r2SCAN meta-GGA gives the AuPdZn2(110) surface (Fm-3m) (d_slab = 8.8 Å) a vacuum work function of 4.82 eV.
DFT (PBE) gives Al2GeSiO7 (Cm) a theoretical band gap of 3.72 eV.